A (11-20) slab of CaNi2Ga (No. 194) (film 10.2 angstroms in thickness) was studied in HSE06 hybrid DFT (remark: doubtful: it includes the strain energy of another functional's geometry), where its surface energy equals 1.33 J/m2.
Within MACE-MPA-0 (machine-learned potential), the (001) surface of NaAg2Cl3 (I4/mmm) (16.4 Å film) is found to have a surface energy of 0.12 J/m2.
Within r2SCAN meta-GGA, a (110) slab of MgSn2 (No. 12) (film 12.3 angstroms in thickness) (remark: doubtful: it includes the strain energy of another functional's geometry) is found to have a surface energy of 0.44 J/m2.
Within DFT (PBEsol), a (10-10) slab of FeAl6Ge2 (No. 189) (film 5.8 angstroms in thickness) is found to have a surface energy of 0.95 J/m2.
Within DFT (PBEsol), a (110) slab of MnAgZn (No. 129) (film 7.9 angstroms in thickness) is found to have a surface energy of 1.73 J/m2.
A (110) slab of CaLaS2 (No. 123) (film 17.2 angstroms in thickness) was studied in optB88-vdW (remark: doubtful: it includes the strain energy of another functional's geometry), where its surface energy equals 0.72 J/m2.
The (001) surface of NaBH4 (P42/nmc) (11.6 Å film) was studied in BEEF-vdW, where its surface energy equals 0.20 J/m2.
The (10-10) surface of Mg3Y3Pt2Al (P-62m) (12.9 Å film) was studied in r2SCAN+SOC, where its surface energy equals 1.26 J/m2.
The (110) surface of BaAg3Sb2 (C2/m) (13.2 Å film) was studied in DFT-LDA (remark: doubtful: it includes the strain energy of another functional's geometry), where its surface energy equals 0.82 J/m2.
A (010) slab of In3Al2As4Sb (No. 44) (film 6.4 angstroms in thickness) was studied in DFT (PBEsol), where its surface energy equals 0.65 J/m2.
Within r2SCAN+rVV10, a (110) slab of LiNbFeSn (No. 216) (film 6.5 angstroms in thickness) (remark: doubtful: it includes the strain energy of another functional's geometry) is found to have a surface energy of 1.66 J/m2.
A (001) slab of Y5Bi4S (No. 87) (film 6.1 angstroms in thickness) was studied in HSE03 (remark: doubtful: it includes the strain energy of another functional's geometry), where its surface energy equals 0.45 J/m2.
A (10-10) slab of TlNO2 (thallium(I) nitrite) (No. 152) (film 15.9 angstroms in thickness) was studied in r2SCAN+rVV10 (remark: doubtful: it includes the strain energy of another functional's geometry), where its surface energy equals 0.26 J/m2.
Within r2SCAN meta-GGA, a (010) slab of Sr3Ga4 (No. 71) (film 11.8 angstroms in thickness) is found to have a surface energy of 0.86 J/m2.
Within DFT (PBEsol), a (010) slab of Ca2N2I (No. 15) (film 8.1 angstroms in thickness) is found to have a surface energy of 0.55 J/m2.
Within r2SCAN meta-GGA, a (11-20) slab of BaCaS2 (No. 194) (film 4.2 angstroms in thickness) is found to have a surface energy of 0.59 J/m2.
Within HSE12s, the (001) surface of Ir2RhAl8 (Immm) (11.4 Å film) (remark: doubtful: it includes the strain energy of another functional's geometry) is found to have a surface energy of 1.86 J/m2.
Within PET-OMAD-S (machine-learned potential), the (110) surface of KTiPSe5 (C2/m) (13.5 Å film) is found to have a surface energy of 0.32 J/m2.
Within r2SCAN meta-GGA, the (100) surface of KLi2F3 (I4/mmm) (3.8 Å film) is found to have a surface energy of 0.49 J/m2.
Within HSE06 hybrid DFT, a (100) slab of V8Mo (No. 139) (film 8.9 angstroms in thickness) (remark: doubtful: it includes the strain energy of another functional's geometry) is found to have a surface energy of 2.66 J/m2.
A (11-20) slab of Mg2Pd4AuBi (No. 166) (film 9.1 angstroms in thickness) was studied in AM05 (remark: doubtful: it includes the strain energy of another functional's geometry), where its surface energy equals 1.05 J/m2.
Within PET-OMAD-S (machine-learned potential), a (110) slab of Mg3RhCu2 (No. 123) (film 8.9 angstroms in thickness) is found to have a surface energy of 1.22 J/m2.
Within HSE06 hybrid DFT, a (311) slab of fluorite-type AuIn2 (film 11.8 angstroms in thickness) (remark: doubtful: it includes the strain energy of another functional's geometry) is found to have a surface energy of 0.80 J/m2.
The (101) surface of Sc2Cu2Sn (P4/mbm) (6.2 Å film) was studied in DFT (PBEsol), where its surface energy equals 1.56 J/m2.
Within DFT (PBEsol), the (11-20) surface of K2MgCoH6 (P-3m1) (8.6 Å film) is found to have a surface energy of 0.28 J/m2.
A (110) slab of KCaClBr2 (No. 63) (film 12.1 angstroms in thickness) was studied in SevenNet-0 (machine-learned potential), where its surface energy equals 0.22 J/m2.
A (110) slab of Ta3Mn (No. 123) (film 6.6 angstroms in thickness) was studied in HISS+SOC (remark: doubtful: it includes the strain energy of another functional's geometry), where its surface energy equals 3.52 J/m2.
The (11-20) surface of AgCl (R3m) (8.4 Å film) was studied in WC (remark: doubtful: it includes the strain energy of another functional's geometry), where its surface energy equals 0.03 J/m2.
A (100) slab of YTiNbIr2 (No. 119) (film 4.3 angstroms in thickness) was studied in PET-OMAD-S (machine-learned potential), where its surface energy equals 1.79 J/m2.
Within HSE06 hybrid DFT, a (001) slab of Ta10Nb (No. 12) (film 14.2 angstroms in thickness) (remark: doubtful: it includes the strain energy of another functional's geometry) is found to have a surface energy of 2.79 J/m2.
A (11-20) slab of Y4RuCu2Zn (No. 166) (film 9.7 angstroms in thickness) was studied in DFT (PBEsol), where its surface energy equals 1.19 J/m2.
Within DFT (PBEsol), a (001) slab of Rh2WO6 (No. 136) (film 18.0 angstroms in thickness) is found to have a surface energy of 1.59 J/m2.